Simulation summary

MgTiIrGa in F-43m (for T = 300 K) was studied in DFT-r2SCAN, where its heat-carrier mean free path (median) equals 8.3 nm, its median velocity of the phonons responsible for heat conduction equals 2.2 km/s and its κ-weighted median phonon relaxation time equals 4.2 ps.

Within DFT-r2SCAN, La2ZnPtO6 in P2_1/c (for T = 600 K) is found to have a heat-carrier mean free path (median) of 14 nm, a median velocity of the phonons responsible for heat conduction of 2.5 km/s and a κ-weighted median phonon relaxation time of 5.5 ps.

Within r2SCAN+U, Ba2LaFeO6 in Fm-3m (for T = 300 K) is found to have a heat-carrier mean free path (median) of 4.8 nm, a median velocity of the phonons responsible for heat conduction of 2.4 km/s and a κ-weighted median phonon relaxation time of 2.6 ps.

YAgW2O8 in C2/m (for T = 300 K) was studied in DFT-r2SCAN, where its heat-carrier mean free path (median) equals 3.6 nm, its median velocity of the phonons responsible for heat conduction equals 1.7 km/s and its κ-weighted median phonon relaxation time equals 2.6 ps.